When Sc₃Ag₃Te₂Se₄ (C2/m) is calculated with r2SCAN (remark: doubtful), the conduction-band effective mass is 0.64 m_e.
We ran HSE06 on Au₂Cu (I4/mmm) (remark: doubtful: the cells may differ in a second way, such as a distortion that only some of them made, so their differences needn't come from the stated change) and found that its mean density of states in a window of roughly ±0.4 eV centred on EF is 0.235 states/eV per atom.
When Al substituting for Sn in HfPd9Sn2 (P4/mmm) (1 in 4) is calculated with HISS, the mean density of states in a window of roughly ±0.4 eV centred on EF is 0.149 states/eV per atom.
When a (110) film of IrIn2 (about 9 Å thick, with Mg for the outermost In) is calculated with PBEsol, the work function Φ is 3.93 eV.
When Fe₂Ni₃ (C2/m) is calculated with MACE-MPA-0 (machine-learned potential), the bulk modulus B0 is 187 GPa.
When a (110)-oriented surface of Mg₂Au₃Bi (P4/mmm) (9.4 Å thick film) is calculated with PBEsol, the work function Φ is 4.14 eV.
When indium on the silicon site (In_Si) in HfPdSi (Pnma) (1 out of 8) is calculated with GAM, the ΔE_sub is 3.25 eV.
We ran PBEsol on Ba2PbBr3I3 (P-62m) and found that its bulk modulus B0 is 33 GPa.
When a (100)-oriented surface of Zr₂PtSi₂Ge (Pmn2₁) (6.0 Å thick film) is calculated with HSE06 (remark: doubtful: it includes the strain energy of another functional's geometry), the surface formation energy is 1.65 J m-2.
When HgBa₂CuO₄ (P4/mmm) is calculated with PBEsol, the mean density of states in a window of roughly ±0.4 eV centred on EF is 0.107 states/eV per atom.
We ran PET-MAD-S 1.6 (machine-learned potential) on a (001)-oriented surface of Ru₂GeSi (P2₁) (14.3 Å thick film) and found that its surface formation energy is 2.34 J m-2.
When V₃GaC (Cmcm) is calculated with r2SCAN, the ΔEf is -0.51 eV/atom.
We ran r2SCAN on AlSiCN (P3m1) and found that its a-axis lattice constant is 3.091 Å and its cell parameter along the c axis is 5.022 Å.
We ran r2SCAN on a (010)-oriented surface of Rh₂B (Pnma) (5.7 Å thick film) and found that its mean density of states in a window of roughly ±0.2 eV centred on EF is 0.983 states/eV per atom.
When a (001)-oriented surface of B20 PtAl (4.9 Å thick film) is calculated with PBEsol, the work function Φ is 4.78 eV.
We ran SevenNet-0 (machine-learned potential) on a neutral missing lanthanum atom (v_La) in LaZn₃N₃ (P6₃/mmc) (42-atom host supercell, chemical potentials taken from the elemental phases) and found that its ΔEf is 5.05 eV.